Computed values

An O atom (bonded to 2 In and 1 Zn at 1.92 to 2.14 Å) in amorphous mixed oxide of indium, gallium and zinc in the atomic proportions 2:1:2 (pristine structure from quench run 6) was studied in r²SCAN with semicore states (remark: such values missed their lab check; a learned potential made the glass), where its quadrupole coupling C_Q of ¹⁷O equals 4.50 MHz.
Within LAK on r²SCAN geometries, an O atom (bonded to 1 In, 2 Ga and 1 Zn; to 1 In and 2 Ga without the defect; 3.55 Å from the defect) at an O vacancy holding one H (charge +1; as H on metal; the missing O was bonded to 2 Ga and 1 Zn; nearest metals Ga at 1.7 Å, Zn at 2.2 Å, Ga at 2.2 Å, Zn at 2.8 Å and Ga at 3.2 Å) in amorphous mixed oxide of indium, gallium and zinc in the atomic proportions 2:3:1 (remark: such values missed their lab check; a learned potential made the glass; includes a lasting rearrangement of the glass) is found to have a quadrupole coupling C_Q of ¹⁷O of 3.16 MHz.
An O atom (bonded to 4 Zn; 3.96 Å from the defect) at interstitial H (charge +1; as a hydroxyl; nearest metals Ga at 2.4 Å, Zn at 2.5 Å, Zn at 2.6 Å, Zn at 2.8 Å and Ga at 2.9 Å) in amorphous Ga-Zn oxide (Ga:Zn = 1:2) was studied in LAK on r²SCAN geometries (remark: such values missed their lab check; a learned potential made the glass; includes a lasting rearrangement of the glass; the sign means little, as η is near 1), where its quadrupole coupling C_Q of ¹⁷O equals -1.50 MHz.
Within HSE06 on r²SCAN geometries, an O atom (bonded to 1 In and 3 Zn; 3.07 Å from the defect) at an O vacancy (charge 0; the missing O was bonded to 2 In and 1 Zn; nearest metals Zn at 1.2 Å, In at 1.9 Å, In at 2.1 Å, Zn at 3.2 Å and Zn at 3.4 Å) in In-Zn-O in the amorphous phase (In:Zn at. ratio 1:3) (remark: such values missed their lab check; a learned potential made the glass) is found to have a quadrupole coupling C_Q of ¹⁷O of 2.85 MHz.
Within r2SCAN, an O atom (bonded to 2 Ga and 1 Zn; 2.28 Å from the defect) at an O vacancy with one H 2.2 Å away (charge -1; as H on metal; the missing O was bonded to 1 Ga and 3 Zn; the metals nearest to the vacant site are Zn at 1.5 Å, Zn at 1.9 Å, Zn at 2.1 Å, Ga at 2.3 Å and Ga at 3.4 Å) in Ga-Zn-O in the amorphous phase (Ga:Zn at. ratio 1:1) (remark: such values missed their lab check; a learned potential made the glass; the structure isn't a minimum in HSE06; metals trap two of the electrons) is found to have a quadrupole coupling C_Q of ¹⁷O of 4.65 MHz and a field-gradient asymmetry η of 0.78.
An O atom (bonded to 4 In at 2.14 to 2.31 Å) in In-Ga-O in the amorphous phase (In:Ga at. ratio 2:1) (pristine structure from quench run 4) was studied in LAK on r²SCAN geometries (remark: such values missed their lab check; a learned potential made the glass), where its quadrupole coupling C_Q of ¹⁷O equals 3.87 MHz.
Within LAK on r²SCAN geometries, an O atom (bonded to 2 Ga and 1 Zn at 1.84 to 1.94 Å) in amorphous In-Ga-Zn oxide (In:Ga:Zn = 1:4:1) (defect-free, quenched sample 8) (remark: such values missed their lab check; a learned potential made the glass) is found to have a quadrupole coupling C_Q of ¹⁷O of 5.16 MHz.
An O atom (bonded to 3 In; 3.11 Å from the defect) at an O vacancy holding one H (charge +1; as H on metal; the missing O was bonded to 2 In and 2 Ga; nearest metals Ga at 2.1 Å, In at 2.2 Å, Ga at 2.4 Å, In at 2.9 Å and In at 3.4 Å) in amorphous In-Ga oxide (In:Ga = 1:1) was studied in HSE06 on r²SCAN geometries (remark: such values missed their lab check; a learned potential made the glass; the structure isn't a minimum in HSE06), where its quadrupole coupling C_Q of ¹⁷O equals 4.59 MHz.
An O atom (bonded to 3 In; 2.67 Å from the defect) at an O vacancy with one H 2.1 Å away (charge -1; as H on metal; the missing O was bonded to 3 In and 1 Zn; the metals nearest to the vacant site are In at 1.6 Å, In at 1.8 Å, Zn at 2.4 Å, In at 2.8 Å and In at 3.5 Å) in amorphous mixed oxide of indium, gallium and zinc in the atomic proportions 10:1:1 was studied in HSE06 on r²SCAN geometries (remark: such values missed their lab check; a learned potential made the glass; it may ionize in a larger cell; metals trap two of the electrons, and in HSE06 such forms are almost never as stable as charge +1), where its quadrupole coupling C_Q of ¹⁷O equals 5.05 MHz.
An O atom (bonded to 3 Ga at 1.85 to 1.89 Å) (the lower in coupling of 2 such) in amorphous Ga-Zn oxide (Ga:Zn = 5:1) (defect-free, quenched sample 7) was studied in LAK on r²SCAN geometries (remark: such values missed their lab check; a learned potential made the glass), where its quadrupole coupling C_Q of ¹⁷O equals 4.62 MHz.
An O atom (bonded to 2 Ga and 2 Zn; 3.68 Å from the defect) at an O vacancy holding two H (charge 0; as two H on metals; the missing O was bonded to 2 Ga and 2 Zn; nearest metals Ga at 2.2 Å, Ga at 2.4 Å, Zn at 2.5 Å, Zn at 2.6 Å and Ga at 3.6 Å) in Ga-Zn-O in the amorphous phase (Ga:Zn at. ratio 2:1) was studied in LAK on r²SCAN geometries (remark: such values missed their lab check; a learned potential made the glass), where its quadrupole coupling C_Q of ¹⁷O equals -2.19 MHz.
Within HSE06 on r²SCAN geometries, an O atom (bonded to 2 In and 1 Ga; 3.96 Å from the defect) at an O vacancy (charge 0; the missing O was bonded to 1 In, 2 Ga and 1 Zn; nearest metals Ga at 1.8 Å, In at 1.8 Å, Zn at 2.5 Å, Ga at 2.5 Å and Ga at 3.5 Å) in amorphous mixed oxide of indium, gallium and zinc in the atomic proportions 3:2:1 (remark: such values missed their lab check; a learned potential made the glass) is found to have a quadrupole coupling C_Q of ¹⁷O of 2.03 MHz.